DFT results

Crystal & Symmetry & System & Method & Remark & Result \\
\hline
product complex of the gas-phase ligand exchange Pt(MeCp)(CH3)3 + Al(C2H5)3 → Pt(C2H5)(MeCp)(CH3)2 + Al(C2H5)2(CH3) & - & spin multiplicity 1 & ωB97M-V//ωB97X-D3(BJ) & not checked against measurements & relative enthalpy ΔH at 298 K (isolated reactants taken as zero) -39.6 kJ mol⁻¹ \\
reduction half-reaction of [VO$_{2}$F(OH)]⁻ in aqueous solution, [VO$_{2}$F(OH)]⁻ + H$_{2}$O + H⁺ + e⁻ → [VOF(OH)$_{2}$(H$_{2}$O)]⁻ & - & - & r²SCAN-D4/SMD//B3LYP-D4 with 12 explicit outer waters & the method's mean absolute error on like measurements is 0.30 V & standard reduction potential E° versus the standard hydrogen electrode 0.12 V \\
the transition state of the gas-phase ligand exchange Co(acac)2 + AlH(CH3)2 → CoH(acac) + Al(acac)(CH3)2 & - & quartet path, step 2 of 2; acac: acetylacetonate & ωB97X-D3(BJ) & - & Co–O separation for the bond that undergoes scission in the reaction 1.96 Å; Mayer bond order (MBO) of the Co–O bond cleaved during the reaction 0.32; Al–H separation for the bond that undergoes scission in the reaction 1.78 Å; Mayer bond order (MBO) of the Al–H bond cleaved during the reaction 0.45; separation of the cobalt and hydrogen atoms between which the reaction forms a bond 1.67 Å; bond order (Mayer) of the Co–H bond formed on going from reactants to products 0.55 \\
β-Si$_{3}$N$_{4}$(0001) with NH$_{2}$ at 6.0 × 10¹⁴ cm⁻² and NH at 6.0 × 10¹⁴ cm⁻² & - & reaction N-TaCl4* + N2H4 → N-TaCl3(NHNH2)* + HCl (co-reactant's ligand exchange; following N-H* + TaCl5 → N-TaCl4* + HCl; the grafted Ta is bonded to one N of the surface; one surface proton has also moved), slab area 1.50 nm² per cell & HSE06-D3(BJ)//r²SCAN+rVV10 with a ωB97M-V cluster correction & r2SCAN+rVV10 missed its lab check on barriers; a higher saddle may lie on the way; other bonds change too; the path ends above the lowest product, and the step's own rise may be far lower & overall barrier height including desorption, max(E$_{j}$ − E$_{i}$) over all states i and later states j 2.26 eV \\
zinc(II) oxide & - & V$_{\mathrm{Zn}}$-Sn$_{\mathrm{Zn}}$, energetically preferred configuration in each charge state & HSEsol & not checked against measurements & defect relaxation volume in charge state +2 at E$_{F}$ = E$_{VBM}$ 8.8 Å³; relaxation volume ΔV$_{rel}$ of the +2 charge state, Fermi energy at the conduction band edge 13.5 Å³; biaxial strain coefficient of the formation energy ((001) plane, tensile strain positive) in charge state +2, Fermi energy at the valence-band maximum -269 meV/%; strain derivative of the defect formation energy for uniaxial stress along [100] (tensile strain positive), charge state +2, E$_{F}$ at the VBM, minimum over defect orientations -75 meV/%; strain coefficient of the formation energy (tension positive) for uniaxial loading along [100] with free lateral relaxation, most positive over orientations, charge +2, Fermi level at E$_{V}$ -73 meV/% \\
aluminum nitride & - & N$_{\mathrm{i}}$-Si$_{\mathrm{Al}}$, charge 0, Cs symmetry, local vibrational mode: the highest of 2, an asymmetric N-N-Si stretch & RPBE at r²SCAN's lattice & - & harmonic frequency ω 1189 1/cm \\
gas-phase dissociative electron attachment e⁻ + Cu(dmae)2 → Cu(dmae) + dmae⁻ & - & dmae: 2-dimethylaminoethoxo & B2GP-PLYP-D3(BJ)//ωB97X-D3(BJ) & not checked against measurements & thermochemical reaction threshold ΔE(0 K) 1.45 eV \\
Ge4Se3S & P-1 & O on S's site, an ordered alloy & r²SCAN+rVV10 with HSE06 band edges & - & only stable charge state q 0.00 e \\
pristine MgO(100) & - & band of the antisymmetric deformation of CH3 bonded to Mg and Si (mixed with the antisymmetric deformation of CH3 bonded to N; antisymmetric deformation of CH3 bonded to Si; 3 modes per cell) at the reacting site after the step SiMe3(NMe2) → SiMe3* + NMe2*, supercell cross-section 1.4 nm² & HSE06-D3(BJ) & such values missed their lab check in r2SCAN+rVV10; the product may have lower forms & ω$_{harm}$ (intensity-weighted mean) 1456 1/cm \\
HZO & Pc & point defect S$_{\mathrm{O}}$, on the O sublattice with 2 Hf and 1 Zr neighbours, average bond length 2.11 Å, total magnetization 0 μB for q = +2 and 1 μB for q = +1, in a metastable structure at q = +1 & HSE06 & a lower electronic state was found; one charge is never the lowest (negative U); such values missed their lab check & lattice relaxation energy in charge state +2, starting from the relaxed structure of charge state +1 2.63 eV; lattice relaxation energy in charge state +1, starting from the relaxed structure of charge state +2 2.78 eV \\
a-In-Ga-O (cation ratio In:Ga = 2:1) & - & O atom (of a hydroxyl; neighbours Ga at 2.02 Å (which has 5 O), In at 2.14 Å (4 O), In at 2.48 Å (6 O); H at 0.977 Å; 0.98 Å from the defect) at interstitial H (charge -1; as a hydroxyl; nearest metals Ga at 2.5 Å, In at 2.5 Å, In at 2.9 Å, In at 2.9 Å and Ga at 2.9 Å) & r2SCAN & such values missed their lab check; a learned potential made the glass; metals trap two of the electrons, and in HSE06 such forms are almost never as stable as charge +1; includes a lasting rearrangement of the glass & ¹⁷O NMR quadrupolar coupling parameter C_Q -6.00 MHz; EFG asymmetry parameter η 0.53 \\
reaction MoO2Br2(g) + 3 SiCl4(g) + 8 H2(g) → MoSi2(s) + SiBr2(g) + 12 HCl(g) + 2 H2O(g) & - & - & optB88-vdW//rev-vdW-DF2 & this method missed its lab check, putting depositions too far uphill & ΔE$_{el}$ for the reaction 9.10 eV; Gibbs free energy change at 200 °C for gaseous reactants and products each at 1 bar 6.83 eV; Gibbs free energy change at 300 °C for gaseous reactants and products each at 1 bar 6.28 eV; Gibbs free energy change at 400 °C for gaseous reactants and products each at 1 bar 5.75 eV \\
monoclinic hafnia & P2$_{1}$/c & V$_{\mathrm{O}}$-Nb$_{\mathrm{Hf}}$, charge -1, spin 1, on the O site with 4 Hf at a mean 2.20 Å, about C1 symmetry, nucleus: O with 3 Hf at 2.04 to 2.13 Å, 3.52 Å from the atom with the most spin & r²SCAN on HSE06 geometries & the sign means little, as η is near 1 & ¹⁷O quadrupole coupling constant 0.62 MHz \\
monoclinic zirconium dioxide & P2$_{1}$/c & Mg$_{\mathrm{Zr}}$-Cl$_{\mathrm{O}}$, charge 0, spin 1/2, on the O site with 3 Zr at a mean 2.09 Å, about C1 symmetry, nucleus: Zr with 7 O at 2.05 to 2.33 Å, 2.15 Å from the atom with the most spin & DD-PBE0 on HSE06 geometries & this charge is never the stable one; the isotropic part is numerically unsure by about 3 MHz; the isotropic part lacks core polarization & ⁹¹Zr Fermi contact term A$_{iso}$ 9.86 MHz \\
cluster of 3 tantalum atoms on the bare (001) face of C54 TiSi$_{2}$ & - & lowest-energy isomer located, incl. any surface reaction & r²SCAN+rVV10 & this method missed its lab check; may include a change of the surface itself; it reacts with the surface, and a lower structure may well be missing; the thin slab distorts; the surface is metastable, as it has a lower form & energy gain per atom on clustering of isolated adatoms (positive if clustering is favorable) -1.01 eV; energy per atom above the bulk-metal reference -0.07 eV; per-atom atomization energy of the supported cluster, to free atoms and the bare surface 8.37 eV \\
TaC & Fm-3m & Os on Ta's site & r2SCAN & not checked against measurements & dissolution energy of Os with elemental bulk Os and Ta as reference states 3.93 eV \\